Simulation summary

compound & case & method & remark & result \\
\hline
C_3≡C• dangling bond near the interface of SiO$_2$ on diamond(111) & 0.9 Å into the diamond from interface 2 & HSE06 hybrid DFT & one site in one model; this method failed its lab check on Si and SiC & (0/-1) charge transition level above the VBM of amorphous SiO$_2$ 6.64 eV; trap depth below the conduction band of amorphous SiO$_2$, 0/-1 transition 0.83 eV \\
N on Si's site near the interface of SiO2 on Si(001) & 1.5 Å into the Si from interface 2, at a site bonded to 2 O + 2 Si & HSE06 hybrid DFT & one site in one model; one charge is only metastable; a nearby site is lower; a lower state of another sort isn't counted; includes a wider rearrangement of the stack; its rebonding leaves an atom further out short of a bond; this method missed its lab check & (-1/-3) charge transition level above the VBM of amorphous SiO$_2$ 6.62 eV; trap depth below the conduction band of amorphous SiO$_2$, -1/-3 transition 0.86 eV \\
interstitial N near the interface of SiO2 on Si3N4 & 3.1 Å into the amorphous Si3N4 from interface 1, bonded to 1 N + 2 Si at charge +1, bonded to 3 Si at charge -3 & HSE06 hybrid DFT & one site in one model; a metastable level; this method missed its lab check & (-2/-3) charge transition level above the VBM of amorphous SiO$_2$ 5.52 eV; trap depth below the conduction band of amorphous SiO$_2$, -2/-3 transition 1.96 eV \\
O atom in an interstitial position near the boundary between orthorhombic HfO$_2$(100) and amorphous SiO$_2$ & on the a-SiO$_2$ side, 1.2 Å from interface 1, bonds: 2 O at charge +2, 1 Hf and 1 Si at charge -2 & HSE06 hybrid DFT & one site in one model; includes a wider rearrangement of the stack; the defect moves or rebonds away from this site; its depth differs with its charge; this method missed its lab check & (+1/0) charge transition level above the VBM of amorphous SiO$_2$ 2.33 eV; trap depth below the conduction band of amorphous SiO$_2$, +1/0 transition 5.15 eV \\
interstitial O near the interface of SiO2 on Si0.5Ge0.5(001) strained to Si & 0.3 Å into the amorphous SiO2 from interface 1, bonded to 2 Si at charge 0, bonded to 2 Si at charge -2 & HSE06 hybrid DFT & one site in one model; one charge is only metastable; its rebonding leaves an atom further out short of a bond; this method missed its lab check & (0/-2) charge transition level above the VBM of amorphous SiO$_2$ 6.01 eV; trap depth below the conduction band of amorphous SiO$_2$, 0/-2 transition 1.47 eV \\